compound; system; functional; remark; result
surface reaction CHCHCCH(O)CH2CH2CCH_ads → CHCHCCH(O)CH2CH2CC_ads + H_ads on single-crystal Rh(100); -; harmonic transition-state theory on optB88-vdW//rev-vdW-DF2; the same calculation in rev-vdW-DF2 missed its lab check on barriers; "log10 of the forward rate constant in s⁻¹ (200 °C) 6.3; log10 of the forward rate constant in s⁻¹ (300 °C) 7.6; log10 of the forward rate constant in s⁻¹ (400 °C) 8.5; log10 of the backward rate constant in s⁻¹ (300 °C, per site at unit coverages) 6.4"
reaction Ru(cymene)(tmm)* → Ru(cymene)* + tmm* on Ru(0001) precovered with 7.5 NH per nm²; 1.59 nm² cell, cymene: p-cymene, tmm: trimethylenemethane; harmonic transition-state theory on optB88-vdW//rev-vdW-DF2; "the same calculation in rev-vdW-DF2 missed its lab check on clean surfaces' barriers; the layer has a lower arrangement that the search missed; the layer rearranges into a lower form than its reference; only an estimate, as no saddle converged; may be too fast, as any rise to the separated fragments isn't counted"; "log10 of the forward rate constant in s⁻¹ (200 °C) -15.2; log10 of the forward rate constant in s⁻¹ (300 °C) -10.6; log10 of the forward rate constant in s⁻¹ (400 °C) -7.4; log10 of the reaction probability per collision from the gas (300 °C, if the layer doesn't block it) -18.7"
the reaction CH2CCH2* → CH2CCH* + H* on Al/Cu-terminated η2-CuAl(001) (axes b < c < a); -; harmonic transition-state theory on optB88-vdW//rev-vdW-DF2; the same calculation in rev-vdW-DF2 missed its lab check on barriers; "log10 of the forward rate constant in s⁻¹ (200 °C) -3.1; log10 of the forward rate constant in s⁻¹ (300 °C) -0.2; log10 of the forward rate constant in s⁻¹ (400 °C) 1.8; log10 of the backward rate constant in s⁻¹ (300 °C, per site at unit coverages) 5.4; log10 of the reaction probability per collision from the gas (300 °C) 0.0"
Ir(acac)(CO)2* → Ir(acac)(CO)* + CO* step on iridium (111) bearing 11.2 Al per nm²; 1.61 nm² cell, acac: acetylacetonate; harmonic transition-state theory on optB88-vdW//rev-vdW-DF2; "the same calculation in rev-vdW-DF2 missed its lab check on clean surfaces' barriers; the surface itself rearranges; a bond is so stretched that an adsorbate may be little more than its pieces; the layer rearranges into a higher form than its reference, and a lower one may exist; it may split as it lands; the search may have missed a lower arrangement of the layer; a lower path, on which other bonds change too, may exist; DFT didn't follow the whole path; may be too fast, as any rise to the separated fragments isn't counted"; "log10 of the forward rate constant in s⁻¹ (200 °C) 5.7; log10 of the forward rate constant in s⁻¹ (300 °C) 6.9; log10 of the forward rate constant in s⁻¹ (400 °C) 7.9"
elementary step CH3OH* → CH3O* + H* over Mo(321) in the presence of 1.2 adsorbed PhEt molecules per nm²; 1.67 nm² cell, PhEt: ethylbenzene; harmonic transition-state theory on optB88-vdW//rev-vdW-DF2; the same calculation in rev-vdW-DF2 missed its lab check on clean surfaces' barriers; "log10 of the forward rate constant in s⁻¹ (200 °C) 12.1; log10 of the forward rate constant in s⁻¹ (300 °C) 12.3; log10 of the forward rate constant in s⁻¹ (400 °C) 12.5; log10 of the backward rate constant in s⁻¹ (300 °C, per site at unit coverages) -4.9"
reaction Ru(C6H6)(chd)* → Ru(cyclo[CCHCHCHCHCH])(chd)* + H* on Al-terminated RuAl(100) precovered with 1.2 chd per nm²; 1.61 nm² cell, chd: 1,3-cyclohexadiene; harmonic transition-state theory on RPBE//rev-vdW-DF2; "the barrier may be too low, as DFT didn't follow the whole path; may be too fast, as any rise to the separated fragments isn't counted; the reactant is unbound in this method, so this means little"; "log10 of the forward rate constant in s⁻¹ (200 °C) -0.7; log10 of the forward rate constant in s⁻¹ (300 °C) 1.5; log10 of the forward rate constant in s⁻¹ (400 °C) 3.0"
elementary step Si2Cl6* → 2 SiCl3* on a C54-TiSi2(111) slab with Si termination and 3.7 N(CH3)2/nm² precoverage; slab cell with a surface area of 1.36 nm²; harmonic transition-state theory on rev-vdW-DF2; "this method missed its lab check on clean surfaces' barriers; only an estimate, as no saddle converged; may be too fast, as any rise to the separated fragments isn't counted"; "log10 of the forward rate constant in s⁻¹ (200 °C) -5.5; log10 of the forward rate constant in s⁻¹ (300 °C) -2.0; log10 of the forward rate constant in s⁻¹ (400 °C) 0.5; log10 of the reaction probability per collision from the gas (300 °C, if the layer doesn't block it) -15.1"
surface reaction MoN(PF3)2(ads) → MoN(PF3)(ads) + PF3(ads) on Mo/N-terminated β-Mo2N(001); -; harmonic transition-state theory on RPBE//rev-vdW-DF2; "the barrier may be too low, as DFT didn't follow the whole path; an earlier saddle may be higher"; "log10 of the forward rate constant in s⁻¹ (200 °C) 3.8; log10 of the forward rate constant in s⁻¹ (300 °C) 5.4; log10 of the forward rate constant in s⁻¹ (400 °C) 6.5"
SiH2I2* → SiHI2* + H* on the Si-terminated tetragonal MoSi2(112) surface with 1.8 C6H6/nm² preadsorbed; slab cell with a surface area of 1.65 nm²; harmonic transition-state theory on optB88-vdW//rev-vdW-DF2; the same calculation in rev-vdW-DF2 missed its lab check on clean surfaces' barriers; "log10 of the forward rate constant in s⁻¹ (200 °C) 8.9; log10 of the forward rate constant in s⁻¹ (300 °C) 9.4; log10 of the forward rate constant in s⁻¹ (400 °C) 9.9; log10 of the reaction probability per collision from the gas (300 °C, if the layer doesn't block it) -0.4"
reaction Sc(acac)3* → Sc(CH3C(O)CHC(CH2)O)(acac)2* + H* on Al/Sc-terminated Al3Sc(111) precovered with 1.5 acac per nm²; 2.03 nm² cell, acac: acetylacetonate; harmonic transition-state theory on rev-vdW-DF2; "this method missed its lab check on clean surfaces' barriers; the barrier may be too high, as the path starts above the reactants' lowest state; the layer rearranges into a higher form than its reference, and a lower one may exist; may be too fast, as any rise to the separated fragments isn't counted"; "log10 of the forward rate constant in s⁻¹ (200 °C) 3.3; log10 of the forward rate constant in s⁻¹ (300 °C) 4.9; log10 of the forward rate constant in s⁻¹ (400 °C) 6.1; log10 of the reaction probability per collision from the gas (300 °C, if the layer doesn't block it) 0.0"
surface decomposition of HCN* to CH* + N* on the Al termination of NiAl(100); -; harmonic transition-state theory on optB88-vdW//rev-vdW-DF2; the same calculation in rev-vdW-DF2 missed its lab check on barriers; "log10 of the forward rate constant in s⁻¹ (200 °C) -0.4; log10 of the forward rate constant in s⁻¹ (300 °C) 2.0; log10 of the forward rate constant in s⁻¹ (400 °C) 3.7; log10 of the backward rate constant in s⁻¹ (300 °C, per site at unit coverages) -5.9; log10 of the reaction probability per collision from the gas (300 °C) 0.0"
adsorbed AlH2(CH3) splitting into adsorbed AlH2 and CH3 on θ-CuAl2(101) (Al/Cu-terminated); -; harmonic transition-state theory on rev-vdW-DF2; this method missed its lab check on barriers; "log10 of the forward rate constant in s⁻¹ (200 °C) 6.6; log10 of the forward rate constant in s⁻¹ (300 °C) 7.6; log10 of the forward rate constant in s⁻¹ (400 °C) 8.4; log10 of the backward rate constant in s⁻¹ (300 °C, per site at unit coverages) 9.2; log10 of the reaction probability per collision from the gas (300 °C) 0.0"
Hf(NH3)I3* → Hf(NH3)I2* + I* on Hf/N-terminated HfN(100); -; harmonic transition-state theory on optB88-vdW//rev-vdW-DF2; the same calculation in rev-vdW-DF2 missed its lab check on barriers; "log10 of the forward rate constant in s⁻¹ (200 °C) 10.6; log10 of the forward rate constant in s⁻¹ (300 °C) 10.9; log10 of the forward rate constant in s⁻¹ (400 °C) 11.2; log10 of the backward rate constant in s⁻¹ (300 °C, per site at unit coverages) 11.1"
SiClI2* dissociation into SiI2* + Cl* on ScSi(010) (Sc/Si termination, c < a < b setting); -; harmonic transition-state theory on RPBE//rev-vdW-DF2; "a reactant or product has no intact minimum; further bonds break past the saddle"; "log10 of the forward rate constant in s⁻¹ (200 °C) 7.3; log10 of the forward rate constant in s⁻¹ (300 °C) 8.2; log10 of the forward rate constant in s⁻¹ (400 °C) 8.8"
Co–CH3NC(CH3)NCH2 bond cleavage, Co(CH3NC(CH3)NCH2)* → Co* + CH3NC(CH3)NCH2*, on Co/Si-terminated CoSi2 (110); -; harmonic transition-state theory on rev-vdW-DF2; "this method missed its lab check on barriers; an earlier saddle may be higher"; "log10 of the forward rate constant in s⁻¹ (200 °C) 10.5; log10 of the forward rate constant in s⁻¹ (300 °C) 11.0; log10 of the forward rate constant in s⁻¹ (400 °C) 11.3; log10 of the backward rate constant in s⁻¹ (300 °C, per site at unit coverages) 4.7"
the reaction Ni(tmeda)Cl2* + Si* → Ni(tmeda)Cl* + SiCl* on Ni/Si-terminated NiSi(010) (axes b < a < c); tmeda: tetramethylethylenediamine; harmonic transition-state theory on optB88-vdW//rev-vdW-DF2; "the same calculation in rev-vdW-DF2 missed its lab check on barriers; a lower minimum lies just before the saddle; only an estimate, as no saddle converged; further bonds break past the saddle"; "log10 of the forward rate constant in s⁻¹ (200 °C, per site at unit coverages) 11.8; log10 of the forward rate constant in s⁻¹ (300 °C, per site at unit coverages) 12.0; log10 of the forward rate constant in s⁻¹ (400 °C, per site at unit coverages) 12.1"